DFT results

Calculations on an In atom (bonded to 6 O at 2.16 to 2.33 Å) in amorphous In-Zn-O with In:Zn = 2:1 (defect-free, quenched sample 3) with HSE06 on r²SCAN geometries (remark: such values missed their lab check, which had only other elements; a learned potential made the glass; the sign means little, as η is near 1) yield a quadrupole coupling C_Q of ¹¹⁵In of -143 MHz.

With DD-r²SCAN, we obtain for a pair made of a native gallium interstitial and a boron-for-gallium substitution ($\mathrm{Ga_{i}}$–$\mathrm{B_{Ga}}$) in gallium(III) nitride (GaN) (in its lowest form at each charge) (remark: not checked against measurements) a lowest principal value of the elastic dipole (positive if it expands the crystal) (charge +1, Fermi level at the valence band top) of 11.8 eV, a middle principal value of the elastic dipole (positive if it expands the crystal) (charge +1, Fermi level at the valence band top) of 16.0 eV and a highest principal value of the elastic dipole (positive if it expands the crystal) (charge +1, Fermi level at the valence band top) of 26.6 eV.

Calculations on an O atom (in CHO2; bonded to C; accepting an H bond from O) of the adsorbed product of the step OH* + HCOOH → O2CH* + H2O on hydroxylated rutile SnO$_2$(110) with terminal OH groups at 4.7 per nm² and bridging OH groups at 4.7 per nm² (coverage 0.78 per nm²) with HSE06 ΔSCF on r²SCAN+rVV10 geometries (remark: not checked against measurements; the product may have lower forms) yield a core-level O 1s binding-energy shift (relative to O bonded to C in gaseous HCOOH) of -1.60 eV.

Calculations on the band of the S-C stretch of CH2 bonded to C and S (one mode per cell) at the reacting site after the step EtSH → SEt* + H* (EtSH dissociates at a bond to H) on bare Cu(111) (0.9 nm² cell) with rev-vdW-DF2 (remark: such values missed their lab check in r2SCAN+rVV10; the product may have lower forms) yield a harmonic wavenumber of 583 cm-1.

With r²SCAN+rVV10, we obtain for the reaction Si-N + CH3OH → Si-OCH3 + H-N of one molecule with one Si-N bond in amorphous Si2N2O (at one 1.73 Å bond picked for a low transition state, with the attacked Si bonded to 1 O and 3 N, and the leaving N to 3 Si at angles of 93° and 156° to the bond, in the product) (remark: a learned potential made the glass; the attacked bond doesn't fully break) a distance from the attacked Si to the leaving N of 2.06 Å, a distance from the attacked Si to the molecule's O of 1.65 Å, a distance from the molecule's O to the transferred H of 3.43 Å and a distance from the leaving N to the transferred H of 1.03 Å.

Calculations on oxygen vacancy (V_O) in a-InGaZnO$_4$ (mean over sites) with HSE06 (remark: a learned potential made the glass; not checked against measurements; the RPA puts such levels lower in energy; some of its traps are shallow in r2SCAN, and may ionise in a larger cell) yield a transition level below conduction band (+2/0) of -0.15 eV.

Calculations on a C atom (in C10H16, which has no bond to the surface; bonded to H and 3 C) of reacted Sr(C5Me5)2 (split into C10H15Sr (on O) and C10H16 (with H from the slab, with no bond to the surface)) on silanol-terminated SiO$_2$ (α-cristobalite, (101) face) with 4.9 single ≡Si–OH sites per nm² (coverage 0.61 per nm²) with r²SCAN on r²SCAN+rVV10 geometries (remark: other products may be lower) yield a Bader charge of C (ground state) of 0.05 e, a Bader charge of C (with the core hole, counting its charge) of -1.09 e and an adsorbate's gain of Bader electrons with the core hole (which overstates the charge transfer) of 0.06.

Calculations on tetragonal (P42/nmc) Hf0.5Zr0.5O2 with Ti on 12.5% of the cation sites (clamped to the polar phase's (111) plane at -2% biaxial strain, in its own lowest orientation, one quasi-random Hf14Zr14Ti4O64 cell) with PBEsol (remark: not checked against measurements; the tetragonal cell is distorted, and is tetragonal only on average) yield a calculated band gap (counting any defect levels) of 3.17 eV.